Computed values

r2SCAN+D3(BJ) gives monoclinic Bi$_3$SbAs$_4$Se$_4$ [Cm, no. 8] (remark: doubtful: the cell and its end members may not have kept one structure) an alloy formation enthalpy from the C2/m parent compounds BiAsSe and SbAsSe of 1.075 meV/atom.